DFT results

Calculations on NaIrF6 in R-3m, no. 166 with HSE06 yield a maximum local spin moment of 1.383 μ_B.